## Zn2ScPd2 in C2/m, lattice fixed to that of Mg2ScPd2
HSE results
calculated E_gap: 0.0 eV

## Y2CuO2 in I4/mmm, lattice fixed to that of Y2AuO2
HSE results
calculated E_gap: 0.0 eV

## SnGe2Se6 in C2/c
GW (G₀W₀@r2SCAN) results
calculated E_gap: 2.3 eV

## Pt2GeSi in Pmn2_1, lattice fixed to that of Ni2GeSi
HSE results
calculated E_gap: 0.0 eV